Calculated properties

LiMn2Si2Te6 in R-3 by r2SCAN meta-GGA -> largest atomic moment 4.36 μB, magnetisation 0.33 T, size of the spin polarisation at Fermi level 100 %, lead of parallel spins over the best other order 9 meV per magnetic atom
Ta$_{4}$Rh$_{13}$Pt$_{3}$ in P4/mmm, (001) facet by r2SCAN meta-GGA -> surface energy 2.03 J/m²
LiTa$_{2}$S$_{6}$ in P$\bar{3}$1m, (10$\bar{1}$2) facet by r2SCAN+D4 -> surface energy 0.17 J/m²
Ta14W14O76Te in R3 by HSE06 hybrid DFT -> computed band gap with spin-orbit coupling 2.11 eV
NiAuGa in P4mm by r2SCAN+rVV10 -> net moment 0.00 μB per atom
PdHf$_{8}$As$_{4}$Te$_{8}$ in R$\bar{3}$m by r2SCAN meta-GGA -> density 9.05 g/cm³, energy above competing phases 42 meV/atom, cohesive energy 5.02 eV/atom, states at Fermi level 0.35 per eV per atom
ordered CdTe$_{0.125}$S$_{1.875}$ in R3 by HSE06 hybrid DFT -> computed band gap 1.98 eV
Bi$_{2}$Ti$_{5}$O$_{13}$ in P$\bar{1}$ by r2SCAN+rVV10 -> energy of formation -2.91 eV per atom
Sc4As3Se in I4/mmm, (001) surface by r2SCAN meta-GGA (remark: on the ScAs side of (001), N next to Sc, H to As and Sc) -> barrier to splitting adsorbed NH3 in r2SCAN 1.51 eV, barrier to splitting gaseous NH3 in r2SCAN 0.55 eV, energy of NH3's fragments side by side in r2SCAN 0.55 eV, transition-state energy for splitting NH3 in r2SCAN 0.55 eV
Cu4Al3Te7 in C2 by r2SCAN meta-GGA -> bulk modulus 56 GPa
LiNbO3-type MgTiO3 in R3c, Sb on Ti's site by the study of a defect in HSE06 (with r2SCAN's lattice and size correction) -> Sb's donor level below the conduction-band bottom, by HSE06 0.94 eV, defect's acceptor level by HSE06, above the valence-band top 4.35 eV, defect's deepest level by HSE06, from the nearer band edge 0.94 eV
KMo$_{4}$Se$_{2}$S$_{6}$ in P$\bar{1}$ by r2SCAN meta-GGA -> net moment 0.00 μB per atom
Ti$_{3}$Ta$_{2}$Ir$_{3}$O in P6$_{3}$/mcm by DFT (PBEsol) -> bulk modulus 241 GPa
BaHfSeS$_{2}$ in Pnma by r2SCAN meta-GGA -> volume 25.6 Å³ per atom
Gd$_{3}$SiON$_{3}$H$_{2}$ in Cmc2$_{1}$, (010) facet by r2SCAN meta-GGA -> surface energy 1.09 J/m²
Tl$_{3}$Ag$_{7}$Zn$_{16}$Al$_{6}$Te$_{32}$ in Cm, spin polarization neglected by HSEsol -> density 5.85 g/cm³
Li4CdTe3 in C2221, Sb on Te's site by the study of a defect (r2SCAN+rVV10, along one configuration coordinate) -> room-temperature width of the acceptor's emission band 0.36 eV, defect's Huang-Rhys factor 13.4
CaPbMg$_{7}$Si$_{7}$F$_{48}$ in R3, (0001) facet by r2SCAN meta-GGA -> surface energy 0.70 J/m²
MoPt$_{8}$ in I4/mmm, (100) facet by r2SCAN meta-GGA -> work function 5.36 eV
PtTi$_{11}$O$_{24}$ in Cm by r2SCAN meta-GGA -> density 4.25 g/cm³, energy above competing phases 28 meV/atom, cohesive energy 6.56 eV/atom
Co9Ga8Sb2 in P-1 by r2SCAN meta-GGA -> bulk modulus 158 GPa
LuIr$_{2}$B$_{2}$ in I4/mmm by DFT (PBEsol) -> shear modulus 129 GPa, Young's modulus 315 GPa
Li$_{2}$Zn$_{2}$GaAlAs$_{4}$ in I$\bar{4}$2m, (110) facet by r2SCAN meta-GGA -> surface energy 0.63 J/m²
BaPt$_{2}$Sn in P6$_{3}$/mmc, (0001) facet, a different cut by r2SCAN meta-GGA -> surface energy 0.90 J/m²
Zn$_{10}$Ti$_{19}$O$_{48}$ in C2 by HSE06 hybrid DFT -> energy above competing phases 103 meV/atom
SrAgTeF in P4/nmm, hydrogen interstitial by the study of a defect (r2SCAN+rVV10, against HSE06's band edges) -> defect's formation energy in mid-gap, under the growth that favours it 2.31 eV, formation energy of interstitial H⁺ at the valence-band top 1.28 eV
spinel MgSc$_{2}$Se$_{4}$ in Fd$\bar{3}$m by r2SCAN+rVV10 -> bulk modulus 65 GPa
ZnO in Pbca by HSE06 hybrid DFT -> energy of formation -1.51 eV per atom [measured: ZnO (P63mc): formation enthalpy -348.28 kJ/mol (298.15 K)]
Hf$_{7}$C$_{5}$Bi$_{4}$ in P$\bar{3}$m1 by r2SCAN meta-GGA -> volume 18.7 Å³ per atom
Ba$_{3}$Y$_{2}$O$_{6}$ in Cmce by r2SCAN meta-GGA -> bulk modulus 89 GPa
Cs$_{2}$(N$_{3}$)Br in I4/mmm, (213) facet by r2SCAN+rVV10 -> surface energy 0.26 J/m²
Ba2AlSbS2 in Pnma by HSE06 hybrid DFT -> net moment 0.00 μB per atom